First-principles data

Fe9CoPd2 intermetallic [#123] ((001) in-plane biaxial strain of +0.75%) was studied in GGA-PBEsol, where its net spin moment equals 2.21 Bohr magnetons per atom.

lead tin niobium oxide (Pb2SnNb3O9) [#123] was studied in SevenNet-l3i5 (machine-learned potential), where its formation energy from the elements equals -1.89 eV per atom.